## K4BN2Cl (space group P21/c)
PET-MAD, harmonic, on a structure that the potential relaxed and DFT didn't results
minimum optical mode frequency at Γ from a machine-learning force field (MLFF, imaginary modes negative): 33 cm-1
ω_max(Γ) (MLIP, no LO-TO splitting): 1721 cm-1
MLIP-predicted frequency of the softest cell-doubling mode (negative for an unstable mode): 16 cm-1
MLIP minimum phonon frequency ω_min (negative if imaginary, otherwise 0): 0 cm-1
phonon ω_max (MLIP): 1724 cm-1
first moment of the normalised phonon DOS from a machine-learned potential: 275 cm-1

## tetragonal NbCO4 (space group P42/mnm, tetragonal)
PET-MAD, harmonic, on a structure that the potential relaxed and DFT didn't results
minimum optical mode frequency at Γ from a machine-learning force field (MLFF, imaginary modes negative): 20 cm-1
ω_max(Γ) (MLIP, no LO-TO splitting): 1731 cm-1
MLIP-predicted frequency of the softest cell-doubling mode (negative for an unstable mode): 5 cm-1
phonon ω_max (MLIP): 1731 cm-1

## monoclinic chromium hafnium titanium oxide CrHfTiO7 (space group P2/c, monoclinic)
PET-MAD, harmonic, on a structure that the potential relaxed and DFT didn't results
minimum optical mode frequency at Γ from a machine-learning force field (MLFF, imaginary modes negative): 38 cm-1
ω_max(Γ) (MLIP, no LO-TO splitting): 952 cm-1
MLIP-predicted frequency of the softest cell-doubling mode (negative for an unstable mode): -40 cm-1
MLIP minimum phonon frequency ω_min (negative if imaginary, otherwise 0): -40 cm-1
phonon ω_max (MLIP): 998 cm-1

## CaMgRh2O5 (space group P2/m)
PET-MAD, harmonic, on a structure that the potential relaxed and DFT didn't results
minimum optical mode frequency at Γ from a machine-learning force field (MLFF, imaginary modes negative): 78 cm-1
ω_max(Γ) (MLIP, no LO-TO splitting): 611 cm-1
MLIP-predicted frequency of the softest cell-doubling mode (negative for an unstable mode): 48 cm-1
MLIP minimum phonon frequency ω_min (negative if imaginary, otherwise 0): 0 cm-1
phonon ω_max (MLIP): 647 cm-1
first moment of the normalised phonon DOS from a machine-learned potential: 377 cm-1

## triclinic Mo2SiO5 (space group P-1, triclinic)
PET-MAD, harmonic, on a structure that the potential relaxed and DFT didn't results
minimum optical mode frequency at Γ from a machine-learning force field (MLFF, imaginary modes negative): 140 cm-1
ω_max(Γ) (MLIP, no LO-TO splitting): 1026 cm-1
MLIP-predicted frequency of the softest cell-doubling mode (negative for an unstable mode): 63 cm-1
MLIP minimum phonon frequency ω_min (negative if imaginary, otherwise 0): 0 cm-1
phonon ω_max (MLIP): 1055 cm-1
first moment of the normalised phonon DOS from a machine-learned potential: 427 cm-1

## In2WN2 (space group P63/mmc)
PET-MAD, harmonic, on a structure that the potential relaxed and DFT didn't results
minimum optical mode frequency at Γ from a machine-learning force field (MLFF, imaginary modes negative): 11 cm-1
ω_max(Γ) (MLIP, no LO-TO splitting): 763 cm-1
MLIP-predicted frequency of the softest cell-doubling mode (negative for an unstable mode): 7 cm-1
MLIP minimum phonon frequency ω_min (negative if imaginary, otherwise 0): 0 cm-1
phonon ω_max (MLIP): 763 cm-1
first moment of the normalised phonon DOS from a machine-learned potential: 295 cm-1

## trigonal scandium indium oxide ScIn5O4 (space group P-3m1, trigonal)
PET-MAD, harmonic, on a structure that the potential relaxed and DFT didn't results
minimum optical mode frequency at Γ from a machine-learning force field (MLFF, imaginary modes negative): -16 cm-1
ω_max(Γ) (MLIP, no LO-TO splitting): 592 cm-1
MLIP-predicted frequency of the softest cell-doubling mode (negative for an unstable mode): -12 cm-1
MLIP minimum phonon frequency ω_min (negative if imaginary, otherwise 0): -16 cm-1
phonon ω_max (MLIP): 592 cm-1

## Mg2NiP2 (space group P3)
PET-MAD, harmonic, on a structure that the potential relaxed and DFT didn't results
minimum optical mode frequency at Γ from a machine-learning force field (MLFF, imaginary modes negative): 6 cm-1
ω_max(Γ) (MLIP, no LO-TO splitting): 437 cm-1
MLIP-predicted frequency of the softest cell-doubling mode (negative for an unstable mode): -1 cm-1
phonon ω_max (MLIP): 437 cm-1

## orthorhombic silver niobium oxide Ag2NbO3 (space group Pmma, orthorhombic)
PET-MAD, harmonic, on a structure that the potential relaxed and DFT didn't results
minimum optical mode frequency at Γ from a machine-learning force field (MLFF, imaginary modes negative): -261 cm-1
ω_max(Γ) (MLIP, no LO-TO splitting): 715 cm-1
MLIP-predicted frequency of the softest cell-doubling mode (negative for an unstable mode): -259 cm-1
MLIP minimum phonon frequency ω_min (negative if imaginary, otherwise 0): -261 cm-1
phonon ω_max (MLIP): 870 cm-1

## tetragonal CaMn2GeN4 (space group I-42m, tetragonal)
PET-OMat, harmonic, on a structure that the potential relaxed and DFT didn't results
minimum optical mode frequency at Γ from a machine-learning force field (MLFF, imaginary modes negative): 163 cm-1
ω_max(Γ) (MLIP, no LO-TO splitting): 643 cm-1
MLIP-predicted frequency of the softest cell-doubling mode (negative for an unstable mode): 91 cm-1
MLIP minimum phonon frequency ω_min (negative if imaginary, otherwise 0): 0 cm-1
phonon ω_max (MLIP): 664 cm-1
first moment of the normalised phonon DOS from a machine-learned potential: 353 cm-1

## monoclinic bismuth scandium oxide BiSc3O6 (space group P21/c, monoclinic)
PET-MAD, harmonic, on a structure that the potential relaxed and DFT didn't results
minimum optical mode frequency at Γ from a machine-learning force field (MLFF, imaginary modes negative): -14 cm-1
ω_max(Γ) (MLIP, no LO-TO splitting): 696 cm-1
MLIP-predicted frequency of the softest cell-doubling mode (negative for an unstable mode): -12 cm-1
MLIP minimum phonon frequency ω_min (negative if imaginary, otherwise 0): -14 cm-1
phonon ω_max (MLIP): 713 cm-1

## Hf2VAu (space group P4/nmm)
PET-OMat, harmonic, on a structure that the potential relaxed and DFT didn't results
minimum optical mode frequency at Γ from a machine-learning force field (MLFF, imaginary modes negative): -14 cm-1
ω_max(Γ) (MLIP, no LO-TO splitting): 251 cm-1
MLIP-predicted frequency of the softest cell-doubling mode (negative for an unstable mode): -14 cm-1
MLIP minimum phonon frequency ω_min (negative if imaginary, otherwise 0): -14 cm-1
phonon ω_max (MLIP): 251 cm-1

## monoclinic copper tantalum oxide Cu2TaO3 (space group P2, monoclinic)
PET-MAD, harmonic, on a structure that the potential relaxed and DFT didn't results
minimum optical mode frequency at Γ from a machine-learning force field (MLFF, imaginary modes negative): -28 cm-1
ω_max(Γ) (MLIP, no LO-TO splitting): 960 cm-1
MLIP-predicted frequency of the softest cell-doubling mode (negative for an unstable mode): -28 cm-1
MLIP minimum phonon frequency ω_min (negative if imaginary, otherwise 0): -28 cm-1
phonon ω_max (MLIP): 978 cm-1

## hexagonal Ge2MoN4 (space group P63/mmc, hexagonal)
PET-MAD, harmonic, on a structure that the potential relaxed and DFT didn't results
minimum optical mode frequency at Γ from a machine-learning force field (MLFF, imaginary modes negative): 27 cm-1
ω_max(Γ) (MLIP, no LO-TO splitting): 881 cm-1
MLIP-predicted frequency of the softest cell-doubling mode (negative for an unstable mode): 18 cm-1
MLIP minimum phonon frequency ω_min (negative if imaginary, otherwise 0): 0 cm-1
phonon ω_max (MLIP): 881 cm-1
first moment of the normalised phonon DOS from a machine-learned potential: 460 cm-1

## TiAuP (space group Pm)
PET-MAD, harmonic, on a structure that the potential relaxed and DFT didn't results
minimum optical mode frequency at Γ from a machine-learning force field (MLFF, imaginary modes negative): 12 cm-1
ω_max(Γ) (MLIP, no LO-TO splitting): 444 cm-1
MLIP-predicted frequency of the softest cell-doubling mode (negative for an unstable mode): 6 cm-1
MLIP minimum phonon frequency ω_min (negative if imaginary, otherwise 0): 0 cm-1
phonon ω_max (MLIP): 444 cm-1
first moment of the normalised phonon DOS from a machine-learned potential: 204 cm-1

## orthorhombic Rb5ZnGeBr3 (space group Cmcm, orthorhombic)
PET-MAD, harmonic, on a structure that the potential relaxed and DFT didn't results
minimum optical mode frequency at Γ from a machine-learning force field (MLFF, imaginary modes negative): -6 cm-1
ω_max(Γ) (MLIP, no LO-TO splitting): 293 cm-1
MLIP-predicted frequency of the softest cell-doubling mode (negative for an unstable mode): -22 cm-1
MLIP minimum phonon frequency ω_min (negative if imaginary, otherwise 0): -22 cm-1
phonon ω_max (MLIP): 293 cm-1

## monoclinic GeSb2Se5 (space group P21/m, monoclinic)
PET-MAD, harmonic, on a structure that the potential relaxed and DFT didn't results
minimum optical mode frequency at Γ from a machine-learning force field (MLFF, imaginary modes negative): 19 cm-1
ω_max(Γ) (MLIP, no LO-TO splitting): 285 cm-1
MLIP-predicted frequency of the softest cell-doubling mode (negative for an unstable mode): 9 cm-1
MLIP minimum phonon frequency ω_min (negative if imaginary, otherwise 0): 0 cm-1
phonon ω_max (MLIP): 285 cm-1
first moment of the normalised phonon DOS from a machine-learned potential: 129 cm-1

## orthorhombic strontium cobalt scandium nitride Sr2Co2ScN3 (space group Cmc21, orthorhombic)
PET-OMat, harmonic, on a structure that the potential relaxed and DFT didn't results
minimum optical mode frequency at Γ from a machine-learning force field (MLFF, imaginary modes negative): 9 cm-1
ω_max(Γ) (MLIP, no LO-TO splitting): 881 cm-1
MLIP-predicted frequency of the softest cell-doubling mode (negative for an unstable mode): 4 cm-1
MLIP minimum phonon frequency ω_min (negative if imaginary, otherwise 0): 0 cm-1
phonon ω_max (MLIP): 898 cm-1
first moment of the normalised phonon DOS from a machine-learned potential: 302 cm-1

## InGa3S6 (space group Pnma)
PET-MAD, harmonic, on a structure that the potential relaxed and DFT didn't results
minimum optical mode frequency at Γ from a machine-learning force field (MLFF, imaginary modes negative): -32 cm-1
ω_max(Γ) (MLIP, no LO-TO splitting): 423 cm-1
MLIP-predicted frequency of the softest cell-doubling mode (negative for an unstable mode): -32 cm-1
MLIP minimum phonon frequency ω_min (negative if imaginary, otherwise 0): -32 cm-1
phonon ω_max (MLIP): 423 cm-1

## Cr3ZnB (space group P-4m2)
PET-OMat, harmonic, on a structure that the potential relaxed and DFT didn't results
minimum optical mode frequency at Γ from a machine-learning force field (MLFF, imaginary modes negative): -5 cm-1
ω_max(Γ) (MLIP, no LO-TO splitting): 875 cm-1
MLIP-predicted frequency of the softest cell-doubling mode (negative for an unstable mode): -4 cm-1
phonon ω_max (MLIP): 881 cm-1

## monoclinic CaSc5Mn3 intermetallic (space group P21/m, monoclinic)
PET-OMat, harmonic, on a structure that the potential relaxed and DFT didn't results
minimum optical mode frequency at Γ from a machine-learning force field (MLFF, imaginary modes negative): -16 cm-1
ω_max(Γ) (MLIP, no LO-TO splitting): 292 cm-1
MLIP-predicted frequency of the softest cell-doubling mode (negative for an unstable mode): -19 cm-1
MLIP minimum phonon frequency ω_min (negative if imaginary, otherwise 0): -19 cm-1
phonon ω_max (MLIP): 292 cm-1

## Sr5GeP2 (space group C2/c)
PET-MAD, harmonic, on a structure that the potential relaxed and DFT didn't results
minimum optical mode frequency at Γ from a machine-learning force field (MLFF, imaginary modes negative): -21 cm-1
ω_max(Γ) (MLIP, no LO-TO splitting): 241 cm-1
MLIP-predicted frequency of the softest cell-doubling mode (negative for an unstable mode): -21 cm-1
MLIP minimum phonon frequency ω_min (negative if imaginary, otherwise 0): -21 cm-1
phonon ω_max (MLIP): 251 cm-1

## monoclinic Li3In2Se4F (space group Cm, monoclinic)
PET-MAD, harmonic, on a structure that the potential relaxed and DFT didn't results
minimum optical mode frequency at Γ from a machine-learning force field (MLFF, imaginary modes negative): 8 cm-1
ω_max(Γ) (MLIP, no LO-TO splitting): 594 cm-1
MLIP-predicted frequency of the softest cell-doubling mode (negative for an unstable mode): 4 cm-1
MLIP minimum phonon frequency ω_min (negative if imaginary, otherwise 0): 0 cm-1
phonon ω_max (MLIP): 640 cm-1
first moment of the normalised phonon DOS from a machine-learned potential: 206 cm-1

## monoclinic manganese nickel silicide Mn2Ni3Si3 (space group P21/m, monoclinic)
PET-OMat, harmonic, on a structure that the potential relaxed and DFT didn't results
minimum optical mode frequency at Γ from a machine-learning force field (MLFF, imaginary modes negative): 32 cm-1
ω_max(Γ) (MLIP, no LO-TO splitting): 427 cm-1
MLIP-predicted frequency of the softest cell-doubling mode (negative for an unstable mode): 15 cm-1
MLIP minimum phonon frequency ω_min (negative if imaginary, otherwise 0): 0 cm-1
phonon ω_max (MLIP): 435 cm-1
first moment of the normalised phonon DOS from a machine-learned potential: 245 cm-1